1. Al3SrBa2Si3H3 (R3): r2SCAN (remark: doubtful: it includes the strain energy of another functional's geometry) alloy formation enthalpy from the P3m1 parent compounds SrAlSiH and BaAlSiH 3.074 meV atom⁻¹